Al$_{4}$Pt$_{2}$Co [C2/m, #12] was studied in r2SCAN, where its average DOS within approximately ±0.2 eV of the Fermi level equals 0.354 states/eV per atom. Within LDA, Pt$_{7}$V [Fm$\bar{3}$m, #225] (at 8 GPa) is found to have an average DOS within approximately ±0.2 eV of the Fermi level of 1.399 states/eV per atom, a spin polarisation in the vicinity of the Fermi level of 27.04 % and a largest local spin magnetic moment μ$_{spin}$ of 1.028 μB. Within r2SCAN, FeB-type TiSi (sheared by +1.5% between the [010] and [001] axes) is found to have an average DOS within approximately ±0.2 eV of the Fermi level of 0.278 states/eV per atom, a strain energy of 1.040 meV/atom and a σ$_{shear}$ of 1.498 GPa. Hf$_{4}$B$_{2}$GeZn [P$\bar{6}$m2, #187] was studied in PBEsol, where its average DOS within approximately ±0.2 eV of the Fermi level equals 0.597 states/eV per atom. Within PBEsol, Al$_{3}$CoNi$_{2}$ [P4/mmm, #123] (using the Pt$_{2}$CoAl$_{3}$ cell parameters) is found to have an average DOS within approximately ±0.2 eV of the Fermi level of 0.485 states/eV per atom, a Hill shear modulus of 57.06 GPa, a Hill Young's modulus E$_{H}$ of 142.1 GPa, a second-order elastic constant C$_{11}$ of 195.8 GPa, a second-order elastic constant C$_{12}$ of 32.32 GPa and a second-order elastic constant C$_{13}$ of 75.40 GPa. Within rMS-RPBEl, Zn$_{4}$AuCdSr$_{2}$ [Pm, #6] is found to have an average DOS within approximately ±0.2 eV of the Fermi level of 0.545 states/eV per atom. Within r2SCAN+D3(BJ), 1T''-VTe2 [C2/m] (+2% biaxial strain in the (010) plane, other dimensions held) is found to have an average DOS within approximately ±0.2 eV of the Fermi level of 0.566 states/eV per atom, a strain energy of 5.428 meV/atom and a direction-averaged in-plane stress σ$_{ip}$ (positive for tension) of 1.731 GPa. Within PBEsol, Zr4AuC2As [P-6m2] (on the lattice of Ti4AuC2As) is found to have an average DOS within approximately ±0.2 eV of the Fermi level of 0.508 states/eV per atom.